Calculations on Ir4HgAl3 (space group P4/mmm) with SCAN+rVV10 yield a density of states within about 0.2 eV of the Fermi level of 0.204 states/eV per atom.